Simulation summary

r2SCAN+U+rVV10 shifted to the HSE06 gap run on NiSeO3 (C2/m) finished: refractive index at long wavelengths = 1.94, electronic permittivity = 3.78, refractive index at 589 nm = 1.99, birefringence at long wavelengths = 0.218, birefringence at 589 nm = 0.235, Abbe number = 30
r2SCAN shifted to the HSE06 gap run on samarium beryllium chromium sulfide Sm3BeCrS7 (P63, hexagonal) finished: refractive index at long wavelengths = 2.63, electronic permittivity = 6.91, refractive index at 589 nm = 2.94, birefringence at long wavelengths = 0.050, birefringence at 589 nm = 0.135, onset of direct absorption at 1 per μm = 2.16 eV
r2SCAN+rVV10 shifted to the HSE06 gap run on potassium samarium erbium sulfide K3Sm2ErS6 (C2/m, monoclinic) finished: refractive index at long wavelengths = 2.17, electronic permittivity = 4.69, refractive index at 589 nm = 2.27, birefringence at long wavelengths = 0.110, birefringence at 589 nm = 0.139, Abbe number = 15
r2SCAN+rVV10 shifted to the HSE06 gap run on Ca2GeBr6 (P-31m) finished: refractive index at long wavelengths = 1.99, electronic permittivity = 3.96, refractive index at 589 nm = 2.06, birefringence at long wavelengths = 0.060, birefringence at 589 nm = 0.069, Abbe number = 19